Computed values

Crystal, Space group, System, Method, Remark, Isotropic ²⁹Si hyperfine coupling a [MHz], Axial ²⁹Si hyperfine coupling b (A∥ = a + 2b) [MHz]
4H-SiC, P63mc, "interstitial Rh, 4H polytype, charge +2, spin 1/2, about Cs symmetry, nucleus: Si with 4 C at 1.87 to 1.89 Å, 3.74 Å from the atom with the most spin", DD-PBE0 on HSE06 geometries, the isotropic part lacks core polarization, -20.1, -2.06